At the r2SCAN level, a neutral Si-on-In antisite in Zr4InSiC2 (space group P-6m2) (32-atom cell) shows a DOS within ~0.4 eV of E_F of 0.338 states/eV per atom. At the HSE06 level, arsenic substituting for sulfur (As_S) (site 2 of 2) in Ag2In2S3Te (space group C2) (1 of 12 replaced) shows a substitution energy of 1.6 eV. According to r2SCAN, the (1 1 0) face of AuGeP2 (space group I-42d) (film thickness 5.9 Å) has an average nearest-neighbor distance ⟨d_NN⟩ of 2.323 Å, a slab thickness d between the centres of the outermost atoms of 4.338 Å and a shortest nearest-neighbor distance of 2.254 Å. At the HSE06 level, La6N2Sn3 (space group I4/mmm) shows a calculated band gap of 0.0 eV.